bare Mo(110) versus AlN(0001), with NH2 on three in four of the top Al atoms and NH3 on the rest, initial uptake of MoOF4 with no inhibitor, precursor at 10 Pa by transition-state theory on r2SCAN+rVV10 (no better than guessing on published processes) (remark: this method missed its lab check on sticking probabilities; first steps on ideal surfaces, not a film's selectivity; this approach missed its lab check on selectivity; uptake on AlN may be too low; uptake on Mo(110) may be too high) -> log10 of the Mo(110)/AlN uptake rate ratio at 250 °C 1.4, log10 of the Mo(110)/AlN uptake rate ratio at 400 °C 1.9, log10 of the Mo(110)/AlN uptake rate ratio at 550 °C 2.2